First-principles data

r²SCAN molecular dynamics gives the recoil ejection of SiH from the surface of 4H-SiC(0001) (H-covered, one H atop each uppermost Si) (kick along the outward normal to the group SiH as a whole, which has 3 Si-C bonds to the surface and whose Si lies 1.49 Å below the highest atom, 0.98 nm² cell at 0 K, one trajectory after a recoil of 13.21 eV) a kinetic energy of the SiH along the normal (at 100.53 fs) of 0.64 eV, a kinetic energy of the SiH along the normal (at 124.87 fs) of 0.59 eV and a kinetic energy of the SiH along the normal (at 150.03 fs) of 0.57 eV.